Task: estimate the DFT (PBEsol) result for Pd6InSn (Fm-3m).
Answer: density of states within about 0.2 eV of the Fermi energy 0.632 states/eV per atom, shear modulus (VRH average) 53.25 GPa, Young's modulus E in the Hill approximation 145.2 GPa, elastic constant C11 215.3 GPa, elastic constant C12 157.0 GPa and elastic constant C44 79.68 GPa

Q: What does MS0 give for W4GaGeC2 (P-6m2) (on the lattice of V4GaGeC2)?
A: The density of states within about 0.2 eV of the Fermi energy is 0.453 states/eV per atom.

Q: What does DFT-LDA give for SrSi (R-3m)?
A: The density of states within about 0.2 eV of the Fermi energy is 0.626 states/eV per atom and the Fermi-surface average of vF is 4.785 10⁵ m/s.

Task: estimate the r2SCAN-L result for MgSc2Zr (P4mm).
Answer: density of states within about 0.2 eV of the Fermi energy 1.178 states/eV per atom and Fermi-surface average of vF 2.039 10⁵ m/s

Task: estimate the r2SCAN meta-GGA result for AgZn4Al2 (C2/m) (on the lattice of MgZn4Al2) (remark: doubtful).
Answer: density of states within about 0.2 eV of the Fermi energy 0.343 states/eV per atom

Task: estimate the HSE06 hybrid DFT result for HfNbTi2N2 (Pm).
Answer: density of states within about 0.2 eV of the Fermi energy 0.336 states/eV per atom

Task: estimate the HSE06 hybrid DFT result for La2InN (P6_3/mmc).
Answer: density of states within about 0.2 eV of the Fermi energy 0.909 states/eV per atom

Q: What does DFT (PBEsol) give for LaY3Sb2Se2 (Pm) ((100) biaxial strain, ε = -1%)?
A: The density of states within about 0.2 eV of the Fermi energy is 0.410 states/eV per atom, the total energy per atom referenced to zero strain is 1.595 meV atom⁻¹ and the average of the two in-plane principal stresses (tension taken as positive) is -0.959 GPa.